First-principles data

Calculations on Mo2TiS3Se3 (space group #8) with HSEsol+SOC yield a calculated band gap E_g of 0.6 eV.
With HSEsol, we obtain for the (010) surface of CsThS2F (space group P21/m) (10.4 Å film) a calculated band gap E_g of 2.8 eV.
Calculations on the (010) surface of TaNbMnB4 (space group Imm2) (8.0 Å film) with DFT (r2SCAN) yield a calculated band gap E_g of 0.0 eV.
With MVS, we obtain for a (101) slab of tetragonal dichromium boride (d_slab = 9.8 Å) a calculated band gap E_g of 0.0 eV. Measurements on bulk Cr2B (tetragonal, I4/mcm) find a band gap of 0 eV (metallic, no gap).
With HSE06@PBE, we obtain for Cd2Cs2Br5Cl (space group #139) a calculated band gap E_g of 1.9 eV.
With DFT (r2SCAN), we obtain for a (001) slab of Al2NiSc (space group #63) (d_slab = 6.6 Å) a calculated band gap E_g of 0.0 eV.
With DFT (PBEsol), we obtain for a (110) slab of GdMg3 (space group #225) (d_slab = 5.1 Å) (remark: not the ground state) a calculated band gap E_g of 0.0 eV.
Calculations on a (010) film of Mg2CuNiGe2 (about 12 Å thick ({001} on the underlying tetragonal axes), with Cd for the outermost Mg) with mBEEF yield a calculated band gap E_g of 0.0 eV.
With hybrid DFT (HSE06), we obtain for a (10-10) slab of Ga2CuAu4Sr (space group #166) (d_slab = 5.1 Å) a calculated band gap E_g of 0.0 eV.
Calculations on a (11-20) slab of InAgTi (space group #194) (d_slab = 7.0 Å) with DFT (r2SCAN) yield a calculated band gap E_g of 0.0 eV.
Calculations on a (110) slab of SnVTi2 (space group #123) (d_slab = 4.7 Å) with HSE03 yield a calculated band gap E_g of 0.0 eV.
With HISS, we obtain for TlCdCsCl6 (space group #149) a calculated band gap E_g of 4.3 eV.
With hybrid DFT (HSE06), we obtain for a (100) slab of AlMoHf6 (space group #139) (d_slab = 11.3 Å) a calculated band gap E_g of 0.0 eV.
Calculations on a (010) slab of Al3Ag (space group #59) (d_slab = 6.0 Å) with DFT (PBEsol) yield a calculated band gap E_g of 0.0 eV.
With HSE12s, we obtain for Nb2Si (space group #140) a calculated band gap E_g of 0.0 eV.
Calculations on a (010) slab of MnCaF6 (space group #12) (d_slab = 8.6 Å) with hybrid DFT (HSE06) yield a calculated band gap E_g of 3.6 eV.